DFT results

formula, space group, functional, remark, result
GaAl4N5, Immm, DFT (LDA), doubtful: it includes the strain energy of another functional's geometry, formation energy -1.32 eV per atom
FeCo4Pt, P6/mmm, EAM (force field), -, lowest optical phonon frequency at Γ (imaginary shown as negative) -93.02 cm-1